DFT results

When an O vacancy near the interface of SiO₂ on the ±c polar faces of 4H-SiC (3.1 Å inside the amorphous SiO₂ layer from interface 1, which it forms with the Si face ((0001)) of 4H-SiC, at a site with 2 bonds to Si) is calculated with TASK (remark: one site in one model; a metastable level in HSE06; the same calculation in HSE06 missed its lab check), the transition level above valence band of 4H-SiC (+2/+1) is 0.73 eV.